{"formula": "MgRhZn", "sg": "P-62m", "xc": "TM", "remark": "doubtful: it includes the strain energy of another functional's geometry", "formation energy [eV/atom]": -0.2}